Simulation summary

* orthorhombic TaV4Pd intermetallic (Cmmm): DFT-LDA (remark: doubtful: it includes the strain energy of another functional's geometry) energy of mixing from V5Pd and Ta5Pd in the Cmmm structure 22.89 meV/atom